crystal; space group; method; result
C16H6F10N2; P-1; r2SCAN+rVV10; "C45 0.1 GPa; C46 -5.2 GPa; C56 1.0 GPa"
SrHg2Sn2 intermetallic; #12; r2SCAN meta-GGA; C46 -5.0 GPa